Computed values

monolayer of MoS2, then modified (S replaced by O: 2.9 per nm²), recoil ejection of MoO from the surface, kick along the outward normal to the group MoO as a whole with ligands that it shared with its neighbours, which has 4 Mo-S, 1 Mo-O and 2 O-Mo bonds to the surface and whose Mo lies 1.66 Å below the highest atom, 1.40 nm² cell at 0 K, one trajectory after a recoil of 19.29 eV
functional: r2SCAN molecular dynamics
outward z-displacement of MoO at time 95.3 fs: 3.54 Å
outward z-displacement of MoO at time 118.99 fs: 4.03 Å
outward z-displacement of MoO at time 144.76 fs: 4.50 Å
outward z-displacement of MoO at time 183.36 fs: 5.00 Å
outward z-displacement of MoO at time 220.67 fs: 5.51 Å